amorphous HfO2 with 6.7 F/nm², reaction HfBr2* + F* + HBr(g) → HfBr3* + HF(g) at a top Hf atom (originally bonded to 5 F and 1 O), 1.19 nm^2 surface supercell by r2SCAN+rVV10 (remark: not checked against measurements; a state may be metastable; one patch of a glass that a learned potential made; the surface is metastable, as it has a lower form) => energy of reaction for ligand uptake 0.30 eV
clean α-Al2O3(0001) surface, reaction Al(hfac)* + Hhfac(g) → Al(hfac)2* + H* (on O) at a top Al atom (originally bonded to 3 O), 1.37 nm^2 surface supercell by RPBE//r2SCAN+rVV10 (remark: not checked against measurements; crowded by its periodic images) => energy of reaction for ligand uptake -0.90 eV